Simulation summary

| Formula | Case | Functional | Remark | Result |
|---|---|---|---|---|
| α-quartz SiO2(0001) with 9.7 geminal silanols per nm² | reaction O-H* + SiMe3(NMe2) → O-SiMe3* + HNMe2 (first ligand exchange), lateral cell area of 1.44 nm² | HSE06-D3(BJ)//r2SCAN+rVV10 | r2SCAN+rVV10 missed its lab check on barriers | activation barrier from the adsorbed state 0.52 eV; apparent barrier referenced to separated reactants -0.26 eV; reverse barrier height with respect to the products in their adsorbed state 0.95 eV; overall energy barrier including desorption (largest rise from any state to a later one) 0.52 eV |
| Si(110), with one H on each top Si atom | reaction PH3 → PH2* + H* (opening one of the surface's Si-Si bonds), 1.25 nm² cell | r2SCAN+rVV10 | this method missed its lab check on barriers | Ea from the adsorbed state 1.89 eV; transition-state energy referenced to the reactants at infinite separation 1.74 eV |
| amorphous-phase Si3N4 | reaction Si-N + H2 → Si-H + H-N of one molecule with one Si-N bond, via the lowest-energy TS located among the bonds studied | PBE0-D3(BJ) on r2SCAN+rVV10 geometries | barely checked against measurements; a learned potential made the glass; probably about 0.2 eV too low, to judge by coupled cluster on molecules | activation energy relative to the molecule's lowest-energy state next to the bond 0.67 eV |
| otherwise H-passivated Si(001)-2×1 surface | reaction C2H4(g) → C2H4* (addition to dangling bonds; one C atom bonds to each site) at the two atoms of one dimer (bare Ge and bare Ge), lateral cell area of 2.36 nm² | rev-vdW-DF2//r2SCAN+rVV10 | r2SCAN+rVV10 missed its lab check on barriers | activation barrier from the adsorbed state 0.31 eV; apparent barrier referenced to separated reactants -0.30 eV; activation energy of the reverse reaction 0.97 eV |
| bare Ge(100), with buckled dimers (p(2×2)) | reaction Hf(NMe2)3* → Hf(NMe2)2* + NMe2* (further dissociation; following Hf(NMe2)4 → Hf(NMe2)3* + NMe2*; the grafted Hf is bonded to three Ge of the surface), lateral cell area of 1.28 nm² | HSE06-D3(BJ)//r2SCAN+rVV10 | not checked against measurements | forward barrier from an intermediate state 2.31 eV; activation energy of the reverse reaction 0.14 eV |
| bare alpha-Al2O3(0001) | etch step (*Cl)2(*O)3AlCl → the surface without it + AlCl3(g) (AlCl3 leaving; once the site has reacted with 3 HCl), A = 1.37 nm² per surface cell | HSE06-D3(BJ)//r2SCAN+rVV10 | not checked against measurements; the products lie above the transition state; the saddle covers only part of the step | activation barrier 2.48 eV; overall barrier including desorption (largest rise from any state to a later one) 6.13 eV |